DFT results

[r2SCAN meta-GGA] Ba15SrCa4 (space group P4/mmm, no. 123): minimum Ba–Ba interatomic distance = 4.23 angstrom, NN Ba–Ca separation = 4.24 angstrom, NN Ba–Sr separation = 4.36 angstrom
[r2SCAN+U] Rb2CrPu3O12 (space group C2/m, no. 12): NN Pu–O separation = 1.89 angstrom, NN Cr–O separation = 1.93 angstrom, NN Rb–O separation = 3.22 angstrom
[r2SCAN meta-GGA] TaW (space group Cm, no. 8): minimum W–W interatomic distance = 2.74 angstrom, NN Ta–W separation = 2.76 angstrom
[r2SCAN meta-GGA] Ba3AuSi2 (space group P21/c, no. 14): NN Au–Si separation = 2.50 angstrom, minimum Si–Si interatomic distance = 2.50 angstrom, NN Ba–Si separation = 3.31 angstrom
[r2SCAN+rVV10] PbGd2I2 (space group P-3m1): NN Pb–Gd separation = 3.08 angstrom, NN Gd–I separation = 3.20 angstrom
[r2SCAN+rVV10] SnSb4Te7 (space group P-3m1, no. 164): NN Sb–Te separation = 3.00 angstrom, NN Sn–Te separation = 3.13 angstrom
[r2SCAN meta-GGA] Ca3Y (space group P-6m2): NN Ca–Y separation = 3.78 angstrom, minimum Ca–Ca interatomic distance = 3.80 angstrom
[r2SCAN meta-GGA] La2Ag5Ga3 (space group Ibam, no. 72): NN Ag–Ga separation = 2.55 angstrom, NN La–Ag separation = 3.24 angstrom